Computed values

With derived from our DFT code (r²SCAN) and from the RPA on formation and cohesion (on PBEsol's orbitals), we obtain for B1 lanthanum monoantimonide a RPA formation energy minus that of the density functional of 0.16 eV/atom. With derived from our DFT code (r²SCAN) and from the RPA on formation and cohesion (on PBEsol's orbitals), we obtain for NbTiN$_{2}$ in R-3m a RPA formation energy minus that of the density functional of 0.14 eV/atom. With derived from VASP (r²SCAN) and from the RPA on formation and cohesion (on r²SCAN's orbitals), we obtain for δ-niobium(III) nitride a RPA formation energy minus that of the density functional of 0.06 eV/atom.